formula & symmetry & method & electron density-of-states effective mass [mₑ] & effective density of states at the conduction band edge at 300 K [per cm³] & energy separation to the next conduction band [eV] & m$_{h}$* [mₑ] & m*$_{DOS}$,h [mₑ] & effective density of states in the valence band at 300 K [per cm³] \\
\hline
LiRhS2 & P-3m1 & r²SCAN & 3.2 & 1.4e+20 & 0.00 & 1.2 & 5.8 & 3.5e+20 \\
RbTiSbO$_{4}$ & P2$_{1}$/m, No. 11 & r²SCAN & 3.2 & 1.4e+20 & 0.56 & 1.9 & 2.3 & 8.6e+19 \\
KAgScCl$_{5}$ & C2/c, No. 15 & r²SCAN+rVV10 & 2.0 & 6.9e+19 & 0.17 & 4.8 & 3.7 & 1.8e+20 \\
Li$_{4}$Dy$_{3}$HoTe$_{8}$ & R$\bar{3}$m, No. 166 & r²SCAN+rVV10 & 1.0 & 2.5e+19 & 0.00 & 0.57 & 1.7 & 5.7e+19 \\